C18H15Cl6NO5 (P1)
functional: DFT (r2SCAN)
r2SCAN E_g w/o SOC: 3.26 eV

monticellite (CaMgSiO4) (Pnma)
functional: DFT (r2SCAN)
r2SCAN E_g w/o SOC: 5.46 eV

BaNdMn2O6 (P4/mmm)
functional: r²SCAN+U
interband imaginary permittivity ε″ at 0.5 eV: 2.7
interband imaginary permittivity ε″ at 0.75 eV: 2.8
interband imaginary permittivity ε″ at 1 eV: 2.9
interband imaginary permittivity ε″ at 1.25 eV: 2.7
interband imaginary permittivity ε″ at 1.5 eV: 2.9
interband imaginary permittivity ε″ at 2 eV: 3.4

Ti3Mn2In (P4/mmm)
functional: DFT (r2SCAN)
average Bader volume of Ti: 10.8 Å3
average Bader volume of Mn: 17.3 Å3
average Bader volume of In: 23.1 Å3